Calculated properties

formula & space group & system & method & remark & result \\
\hline
MoTiTa$_{2}$S$_{8}$ & Pmm2, no. 25 & +1% biaxial strain in the (010) plane & optB88-vdW & - & mean density of states in a window of roughly ±0.4 eV centred on E$_{F}$ 0.638 states/eV per atom; strain-induced change in total energy 3.038 meV/atom; mean biaxial stress (tension positive) 2.329 GPa \\
Ta$_{2}$Hf$_{3}$Se$_{8}$Te$_{2}$ & P3m1, no. 156 & - & DFT-PBE & - & mean density of states in a window of roughly ±0.4 eV centred on E$_{F}$ 0.373 states/eV per atom \\
In$_{3}$Ag$_{2}$Au$_{3}$Pd$_{4}$ & P$\bar{3}$m1, no. 164 & at 6 GPa & DFT (r2SCAN) & - & mean density of states in a window of roughly ±0.4 eV centred on E$_{F}$ 0.309 states/eV per atom \\
Al$_{3}$Ag$_{6}$Au$_{5}$ & P3m1, no. 156 & - & DFT-PBE & - & mean density of states in a window of roughly ±0.4 eV centred on E$_{F}$ 0.253 states/eV per atom \\
Ba10InAl10Bi & Pmm2 & - & DFT-PBE & - & mean density of states in a window of roughly ±0.4 eV centred on E$_{F}$ 0.529 states/eV per atom \\
Cr$_{2}$RbO$_{6}$ & Fd$\bar{3}$m, no. 227 & - & DFT (LDA) & - & mean density of states in a window of roughly ±0.4 eV centred on E$_{F}$ 0.465 states/eV per atom; spin polarization around the Fermi energy 49.30 %; maximum spin magnetic moment on a single atom 0.365 Bohr magnetons \\
BiAsPI & P3m1, no. 156 & - & PBE+D3(BJ) & - & mean density of states in a window of roughly ±0.4 eV centred on E$_{F}$ 0.374 states/eV per atom \\
Al$_{3}$Ga$_{3}$N$_{5}$P & Cm, no. 8 & +3% biaxial strain in the (001) plane, other dimensions held & DFT-PBEsol & doubtful & mean density of states in a window of roughly ±0.4 eV centred on E$_{F}$ 0.021 states/eV per atom \\